Calculated properties

crystal, symmetry, method, remark, calculated electronic band gap [eV], observed
GaCr4Te8 (gallium chromium telluride), F-43m, HSE06, -, 0.0, -
stannite Cu2CdSiTe4, I-42m, an optimally tuned hybrid with spin-orbit coupling, -, 1.2, -
Na2Ca3I8, R-3m, G0W0 with spin-orbit coupling, -, 5.8, -
PrScO3, Pnma, HSE06, 4f levels left out, 6.1, band gap 4.74 eV